Calculated properties

diamond cubic elemental silicon [Fd-3m, No. 227], substitutional barium impurity, charge +1, 1 unpaired electron, Ba relaxed off the site | DFT (r2SCAN) | Ba off-site displacement Δr 0.91 Å